We ran the free ion's multiplets on tetragonal CaEuAlO4 [I4mm, #107] and found that its effective paramagnetic moment μ_eff of the isolated f-electron ion at 300 K is 3.1 μB.

When Na2Eu2Ti3O10 [I4/mmm] is calculated with the free ion's multiplets, the effective paramagnetic moment μ_eff of the isolated f-electron ion at 300 K is 3.1 μB.